Computed values

Task: estimate the detailed balance with unit sticking on r²SCAN+rVV10//rev-vdW-DF2 result for Al(CH3CH(CH2)CH3)2(EtCp) adsorbed on Al-terminated NiAl(100) (remark: the same calculation in rev-vdW-DF2 missed its lab check on binding energies; a bond is so stretched that an adsorbate may be little more than its pieces; an adsorbate's ring lies on the surface, and has nearly left its metal; some starts fell apart, so it may be short-lived).
Answer: log10 of the desorption rate constant in s⁻¹ (200 °C) -11.3, log10 of the desorption rate constant in s⁻¹ (300 °C) -5.6 and log10 of the desorption rate constant in s⁻¹ (400 °C) -1.7

Task: estimate the DFT-PBEsol result for Ti diffusion along the Σ5 (210)[001] symmetric tilt grain boundary in fcc Cu (remark: the same calculation in r2SCAN missed its lab check; may depend on the cell's width).
Answer: migration barrier of the pair of substitutional Ti and a vacancy on Cu sites (along [1-20]) 1.71 eV

Task: estimate the binary-encounter-Bethe (BEB) theory on G0W0 levels//ωB97X-D3(BJ) result for gaseous Mo(C4H6)(CO)2 (name: (butadiene)dicarbonylmolybdenum) (remark: not checked against measurements).
Answer: electron-impact ionization rate coefficient (Maxwellian electrons, kT = 2 eV) 1.6e-15 m³/s, electron-impact ionization rate coefficient (Maxwellian electrons, kT = 3 eV) 8.5e-15 m³/s, electron-impact ionization rate coefficient (Maxwellian electrons, kT = 5 eV) 4.2e-14 m³/s and electron-impact ionization rate coefficient (Maxwellian electrons, kT = 10 eV) 1.8e-13 m³/s

Q: What does RPBE on r²SCAN geometries give for potassium diffusing by the vacancy mechanism in hexagonal Ti2AlN in P63/mmc (replacing aluminum, with an aluminum-site vacancy as its partner) (remark: the same calculation in r2SCAN missed its lab check)?
A: The activation energy of diffusion at a fixed vacancy concentration is 0.33 eV.